First-principles data

crystal	case	functional	remark	stable charge across the gap of Si [e]
a Si vacancy near the interface of SiO2 on Si(111)	1.9 Å into the Si from interface 1, at a site bonded to 4 Si	DFT (r2SCAN)	one site in one model; shallow levels aren't counted; a nearby site is lower; a lower state of another sort isn't counted	0.00